Calculated properties

With r²SCAN + a Boltzmann size-effect model, we obtain for YCoSi2 (Cmcm) ((100) top surface, current in that plane and perpendicular to [001], single crystal with fully diffuse surfaces) (remark: not checked against measurements; its bulk resistivity comes from a calculation that missed its lab check) a ρ(295 K) of a square wire, w = h = 5 nm of 160 μΩ·cm, a ρ(295 K) of a square wire, w = h = 10 nm of 115 μΩ·cm and a ρ(295 K) of a square wire, w = h = 20 nm of 93.3 μΩ·cm.